Simulation summary

compound	space group	system	method	remark	log10 ceq (per lattice site) at 400 °C, stoichiometric composition	log10 of the equilibrium defect site fraction (per lattice site) at 400 °C, 0.2 at.% Al excess	log10 of the equilibrium defect site fraction (per lattice site) at 400 °C, 0.2 at.% Li excess
Al3Li	Pm-3m	Al on Li's site paired with interstitial Li, lowest such form found	RPBE + dilute-defect thermodynamics with r2SCAN vibrations	not checked against measurements	-14.2	-14.2	-14.2